formula, system, functional, remark, segregation energy from a substitutional site in bulk Cu (negative if bound) [eV]
F at the Σ27 (115) symmetric tilt grain boundary (tilt axis [1-10]) in fcc Cu, "ground-state interstitial site, Γ = 1/1.00 atoms/nm²", r²SCAN, this method missed its lab check, -0.35